Computed values

Compound & Method & Remark & Binding energy of the free neutral atom to the sheet (positive if bound) [eV] \\
\hline
interstitial titanium within the layer of free-standing single-layer 2H-MoSe2 & r2SCAN+rVV10 & the same atoms are lower as another defect; not checked against measurements & 2.47 \\